At the r2SCAN+rVV10 level, a bilayer of WSSe (S-W-Se from the bottom) on WSSe (Se-W-S from the bottom) sliding from AbA BcB to AbA CaC stacking (at -2% biaxial strain, sites lettered from the bottom, anions in capitals) (remark: not checked against measurements) shows an E_barrier/A for interlayer sliding of 1.606 meV/Å², an ideal interlayer shear strength of 442 MPa, a 2D elastic stiffness constant C11 of the monolayer of 168.5 N/m and a 2D elastic stiffness constant C12 of the monolayer of 33.7 N/m.